First-principles data

formula & space group & method & result \\
\hline
InSe$_3$ & P1, no. 1 & r²SCAN+rVV10 shifted to the HSE06 gap & principal refractive index at 589 nm (43° from a) 3.01; 589 nm refractive index for polarization 38° off the c-axis 3.25; index of refraction at 589 nm along a principal axis tilted 40° from b 3.81 \\
O$_6$SrTi$_2$Zn & C2/c, no. 15 & r2SCAN & m*$_{DOS}$ (electrons) 11 m_0; effective density of states in the conduction band at 300 K 8.6e+20 cm^-3; energy offset of the second conduction band from the first 0.23 eV; hole effective mass m$_p$* 2.9 m_0; effective hole mass for density of states calculations 3.2 m_0; hole effective density of states (Nv) at 300 K 1.4e+20 cm^-3 \\